DFT results

crystal  symmetry  system  functional  remark  result
the third transition state in the aqueous cleavage of the Si-N bond of Si(NH2)3-NHSiH3 (a cluster model of silicon nitride) by NH2OH (by its O)  -  3 further explicit waters, etchant at 1 mol/L, associative path; at this point: Si-N breaks and H transfer  B3LYP-D4/C-PCM  -  Si–N distance to the leaving group 2.071 angstrom; imaginary frequency magnitude 929 1/cm
Nb–Sn pair (neutral atoms, isolated)  -  lowest electronic state found, classical scattering, repulsive part of the potential, Sn projectile on a stationary Nb target, lab-frame energy  scalar-relativistic r2SCAN  not checked against measurements  elastic stopping cross section at 228 eV 600 eV Å²; elastic stopping cross section at 683 eV 1130 eV Å²; elastic stopping cross section at 2278 eV 2090 eV Å²; elastic stopping cross section at 6833 eV 3390 eV Å²
(CH3)2NNH2 on EtCp-precovered Ru(0001) (1.9 EtCp/nm²)  -  in-plane cell area 1.59 nm²  RPBE//rev-vdW-DF2  the same calculation in rev-vdW-DF2 missed its lab check on clean surfaces  ΔE_ads (negative for stable adsorption) 0.32 eV
electron-induced heterolytic cleavage IrFCl → IrCl⁺ + F⁻ in the gas phase  -  -  PBE0-D3(BJ)//ωB97X-D3(BJ)  not checked against measurements  0 K thermochemical limit for the reaction 10.34 eV
surface step SiH3OC(CH3)(CHC(CH3)(O))* → SiH2OC(CH3)(CHC(CH3)(O))* + H* on the Cu(111) surface  -  -  harmonic transition-state theory on optB88-vdW//rev-vdW-DF2  the same calculation in rev-vdW-DF2 missed its lab check on barriers; it probably has a faster way to split  log10(k_rev/s⁻¹) at 300 °C, per site at unit coverages 7.2; log₁₀ of the surface reaction probability per collision from the gas phase at 300 °C 0.0
clean Mo(110) surface  -  surface Mo atom (bonded to 10 Mo, and to Si and Cl of the adsorbate; 0.1 Å above the adsorbate-free surface's top heavy atom; one of 3 alike) beside reacted SiHCl3 (split into SiH (on Mo) and 3 × Cl (on Mo)), coverage = 0.89/nm2  RPBE ΔSCF on r2SCAN+rVV10 geometries  its lab check passed, but had no case like this; other products may be lower  Mo 3d5/2 core-level binding energy relative to EF (calibrated against one experimental peak) 227.77 eV; Mo 3d5/2 binding energy shift relative to the substrate peak -0.12 eV
δ′-NbN  P63/mmc  r2SCAN structure  r2SCAN + spin-orbit coupling + Boltzmann transport with a constant relaxation time  the same calculation in r2SCAN missed its lab check on Hall coefficients for a constant mean free path; a component's sign depends on the scattering that is assumed  low-field Hall coefficient R0 for H ∥ a at T = 295 K 2.97 ×10⁻¹⁰ m³/C; ordinary Hall coefficient R0 in the low-field limit (T = 295 K, H ∥ c, negative for electrons) 0.006 ×10⁻¹⁰ m³/C; 295 K ordinary Hall coeff. (low field, avg. over directions, − for electrons, + for holes) 1.98 ×10⁻¹⁰ m³/C
aqueous cleavage of the Si-O bond of Si(OSi(OH)3)2F-OSi(OH)3 (a cluster model of SiO2) by acid hydrolysis with H3O⁺  -  associative pathway, 3 additional explicit waters, etchant concentration 1 mol/L  B3LYP-D4/C-PCM  this method missed its lab check; probably too high, as the hydronium must stay beside the bond  rise in G at 25 °C evaluated between the same two points as the ωB97M-V barrier 85.6 kJ mol⁻¹
Si(100)-2×1:Cl, with a single Cl on every dimer atom  -  reaction Si2H6 → SiH2(SiH3)* + H* (opening one of the surface's Si-Si bonds), A = 1.18 nm² per cell  HSE06-D3(BJ)//r2SCAN+rVV10  r2SCAN+rVV10 missed its lab check on barriers; a higher saddle may lie on the way  transition-state energy relative to the separated reactants 1.78 eV
CH4 adsorbed on Al/Co-terminated CoAl(110)  -  -  rev-vdW-DF2  -  ΔE_ZPE,ads 0.02 eV; sum of net atomic Bader charges over the adsorbate -0.03 e; work function shift on adsorption at 1 adsorbate per 0.91 nm² -0.05 eV; highest unscaled harmonic adsorbate frequency ω_max 3054 1/cm
the gas-phase dissociation GeH3(OH)⁺ → GeH2(OH)⁺ + H  -  -  ωB97M-V//ωB97X-D3(BJ)  not checked against measurements  0 K dissociation energy 0.34 eV
Al-doped stepped Rh(211) (one dopant atom on the Rh site 2.2 Å below the surface)  -  -  r2SCAN+rVV10 on rescaled rev-vdW-DF2 geometries  the same calculation in rev-vdW-DF2 missed its lab check on pure metals; the slab may have a lower magnetic state  Al_Rh defect formation energy with chemical potentials from solid Al and solid Rh -2.27 eV; energy of the impurity at this site relative to the same kind of site 4.5 Å deep (negative means more stable here) -0.53 eV
Ti–Zn pair (neutral atoms, isolated)  -  lowest-energy state found, zero impact parameter, as a function of c.m. collision energy  scalar-relativistic Hartree-Fock  not checked against measurements  r_min at 3000 eV 0.3593 angstrom
aluminium nitride  P63mc, hexagonal  ordered alloy with Ca substituting for 1 of 8 Al atoms, wurtzite structure, neutral Al7CaN8 cell of symmetry Cm, in shear on (10-10) along [-12-10], other stresses relaxed  r²SCAN  the cell distorts with no load, and only one orientation of that was followed  true (Cauchy) shear stress when sheared by 21% 12.1 GPa; true (Cauchy) shear stress when sheared by 21.9% 12.0 GPa; true (Cauchy) shear stress when sheared by 22.8% 11.6 GPa; true (Cauchy) shear stress when sheared by 24.5% 3.80 GPa
amorphous multicomponent oxide with In, Ga and Zn cations in a mole ratio of 1:1:2  -  Ga atom (bonded to 4 O; 2.60 Å from the defect) at interstitial H (charge +1; as a hydroxyl; nearest metals Ga at 2.4 Å, Ga at 2.6 Å, In at 2.8 Å, Zn at 3.1 Å and In at 3.3 Å)  LAK on r2SCAN geometries  such values missed their lab check; a learned potential made the glass  nuclear quadrupole coupling constant C_Q of ⁷¹Ga -18.9 MHz
α-cristobalite SiO2(101) surface with 4.9 Si-H groups per nm²  -  reaction Ru(tmm)(CO)3 → Ru(tmm)(CO)2* + CO (Ru(tmm)(CO)3 = tricarbonyl(trimethylenemethane)ruthenium), 1.63 nm² periodic slab, gas held at 10 Pa  transition-state theory on optB88-vdW//r2SCAN+rVV10  r2SCAN+rVV10 missed its lab check on sticking probabilities; a higher saddle may lie on the way  log10 of the net turnover frequency in s⁻¹ at 150 °C, neglecting competing reactions -14.7; log10 of the net turnover frequency in s⁻¹ at 250 °C, neglecting competing reactions -11.7; log10 of the net turnover frequency in s⁻¹ at 350 °C, neglecting competing reactions -9.7; log10 of the net turnover frequency in s⁻¹ at 450 °C, neglecting competing reactions -8.2
bare W(110) vs. amorphous Si3N4 (4.3 nm⁻² NH2, 4.3 nm⁻² NH)  -  initial uptake of MoOF4 with no inhibitor, P_prec = 10 Pa  transition-state theory on r2SCAN+rVV10 (no better than guessing on published processes)  this method missed its lab check on sticking probabilities; first steps on ideal surfaces, not a film's selectivity; one patch of a glass that a learned potential made; the slab has a lower form; this approach missed its lab check on selectivity; uptake on W(110) may be too high  log10 of the uptake rate ratio of W(110) to Si3N4 at 250 °C 0.0; log10 of the uptake rate ratio of W(110) to Si3N4 at 400 °C 0.0; log10 of the uptake rate ratio of W(110) to Si3N4 at 550 °C 0.1
gas-phase ligand-exchange reaction GeCl4 + SiH(CH3)3 → GeHCl3 + SiCl(CH3)3  -  -  ωB97M-V//ωB97X-D3(BJ)  not checked against measurements  298 K activation enthalpy for the singlet channel measured from the separated-reactant asymptote 141.6 kJ mol⁻¹
deprotonation of [CrO2(OH)2] to [CrO3(OH)]⁻ and H⁺ in aqueous solution  -  -  r2SCAN-D4/SMD//B3LYP-D4 with no outer waters and a literature proton hydration energy  the same calculation in ωB97M-V/SMD missed its lab check; the method's mean absolute error on like measurements is 4.0 log units  pKa (25 °C) -3.7
wurtzite ZnO  P63mc  vacancy of O next to a vacancy of Zn, charge +2, spin 1, about Cs symmetry, nucleus: Zn with 4 O at 1.94 to 2.01 Å, 2.01 Å from the atom with the most spin, mean of 2 alike, the higher in isotropic coupling's size of 2 such  HSE  -  ⁶⁷Zn quadrupolar coupling constant CQ 16.9 MHz; η_EFG 0.37; Voronoi atomic spin population ρ 0.009 electrons; Ns↑ − Ns↓ in the atom's PAW sphere -0.005 electrons; Np↑ − Np↓ in the atom's PAW sphere -0.005 electrons; d-orbital spin population in the atom's PAW sphere 0.019 electrons
4H-SiC  P63mc  Cl on C's site next to interstitial H, in its lowest form at each charge  r²SCAN  not checked against measurements  (2+/+) charge transition level above the VBM 1.76 eV; pressure coefficient of ε(+2/+1) − EV 7 meV/GPa; pressure derivative of the (+2/+1) level depth below the conduction-band minimum -5 meV/GPa
hydroxylated α-Al2O3(0001) surface with 15.3 bridging OH groups per nm²  -  band of the C-C stretch of CH bonded to two C and Hf (mixed with the bend of CH bonded to two C and Hf; the 4th highest in wavenumber of 4 such; one mode per cell) at the reacting site after the step O-H* + Hf(MeCp)2Me(OMe) → O-Hf(MeCp)2(OMe)* + CH4, in-plane cell area of 1.4 nm²  r2SCAN+rVV10  the product may have lower forms  mean length of the bonds involved in the stretch 1.413 angstrom; bond-parallel Cartesian force constant k∥ between the two bonded atoms 29.5 eV/Å²; participation of the named motion in the band 39 %
Ru substituting for Al at the Σ5 (310)[001] symmetric tilt grain boundary in RhAl with the CsCl structure  -  Al substitutional site, 1.3 Å off the boundary plane, 1 solute/0.84 nm²  r²SCAN  not checked against measurements; a lower, rearranged form isn't counted  energy change on moving the solute from a substitutional site in bulk RhAl to the segregation site -0.97 eV
amorphous multicomponent oxide with In, Ga and Zn cations in a mole ratio of 2:1:3  -  In atom (bonded to 6 O; 3.30 Å from the defect) at an O vacancy holding two H (charge 0; as two H on metals; the missing O was bonded to 1 In and 2 Zn; nearest metals Zn at 2.2 Å, In at 2.2 Å, Zn at 2.4 Å, In at 2.9 Å and Zn at 3.2 Å)  r²SCAN  such values missed their lab check, which had only other elements; a learned potential made the glass  ¹¹⁵In NQCC (C_Q) -148 MHz; quadrupolar asymmetry 0.55
gaseous SnCl3(OMe)  -  name: trichloro(methoxo)tin  ωB97X-D3(BJ)  -  zero-point energy 1.248 eV
Mo on Zr's site in amorphous Ru50Zr50  -  mean over sites  r²SCAN  a learned potential made the glass  q_Bader(Mo) 0.40 e; volume enclosed by the zero-flux surfaces around Mo 16.9 Å^3; Mo magnetic moment 0.0 Bohr magnetons; first-neighbour distance of the Mo atom 2.37 angstrom
amorphous SiBCN with 8% H (modelled as Si28B24N54C8H10)  -  reaction Si-C + H2O → Si-OH + H-C of one molecule with one Si-C bond, at one 2.01 Å bond picked as typical, with the attacked Si bonded to 2 N and 2 C, and the leaving C to 4 Si at angles of 91°, 115° and 117° to the bond  transition-state theory on r2SCAN+rVV10  not checked against measurements; the glass is a bond-switching model; rough, as the saddle's unstable mode wasn't resolved; no tunnelling or back reaction  pre-exponential factor including the ZPE term at 25 °C (log10 of the value in s⁻¹) 13.3; pre-exponential factor including the ZPE term at 400 °C (log10 of the value in s⁻¹) 13.1; pre-exponential factor including the ZPE term at 900 °C (log10 of the value in s⁻¹) 13.0
Sr4Bi3  I-43d  r2SCAN structure  GGA-PBEsol  without dispersion, so weakly bound layers or chains may lie too far apart  areal ballistic conductance for transport normal to the (001) plane 0.185 ×10¹⁵ S/m²; areal ballistic conductance for transport normal to the (110) plane 0.180 ×10¹⁵ S/m²; areal ballistic conductance for transport normal to the (111) plane 0.176 ×10¹⁵ S/m²
GaMe3 adsorbed on bare θ-TaN(0001), ending in Ta  -  associative (non-dissociative) adsorption at 1.12 nm⁻²  vdW-DF2  the surface is metastable, as it has a lower form; at best metastable, as a reacted form is lower in r2SCAN+rVV10  shortest Ga(adsorbate)-Ta(surface) bond length 2.82 angstrom
amorphous InGaZnO4  -  Ga atom (bonded to 4 O; 3.35 Å from the defect) at an O vacancy (charge +2; the missing O was bonded to 2 In and 1 Zn; nearest metals In at 1.9 Å, In at 2.3 Å, Zn at 2.4 Å, Ga at 3.4 Å and Ga at 3.5 Å)  LAK on r2SCAN geometries  such values missed their lab check; a learned potential made the glass; includes a lasting rearrangement of the glass  nuclear quadrupole coupling constant C_Q of ⁷¹Ga -18.0 MHz
bare monoclinic HfO2(-111)  -  etch step CF3I(g) → CF3 (on 1 Hf and 1 O) + I (on 2 Hf) (CF3I breaking its C-I bond), 1.31 nm² cell  transition-state theory on rev-vdW-DF2//r2SCAN+rVV10  not checked against measurements  base-10 logarithm of the forward rate per unoccupied site in s⁻¹, from the gas at 1 Torr, 25 °C -20.6; base-10 logarithm of the forward rate per unoccupied site in s⁻¹, from the gas at 1 Torr, 250 °C -11.3; base-10 logarithm of the forward rate per unoccupied site in s⁻¹, from the gas at 1 Torr, 600 °C -6.1; log10 of the surface reaction rate constant in s⁻¹ at 25 °C, from the adsorbed state -17.2; log10 of the surface reaction rate constant in s⁻¹ at 250 °C, from the adsorbed state -4.3; log10 of the surface reaction rate constant in s⁻¹ at 600 °C, from the adsorbed state 2.5
gas-phase reaction WF6 + Si(OH)(CH3)(OSiH3)2 → W(OSi(CH3)(OSiH3)2)F5 + HF  -  second reactant: a molecular model of a silanol beside a methyl; surface modeled: a low-k organosilicate  transition-state theory with Eckart tunneling on PW6B95-D3(BJ)//ωB97X-D3(BJ)  not checked against measurements  log10(k∞/cm³ molecule⁻¹ s⁻¹) at 100 °C -22.4; log10(k∞/cm³ molecule⁻¹ s⁻¹) at 200 °C -21.1; log10(k∞/cm³ molecule⁻¹ s⁻¹) at 300 °C -20.2; log10(k∞/cm³ molecule⁻¹ s⁻¹) at 400 °C -19.6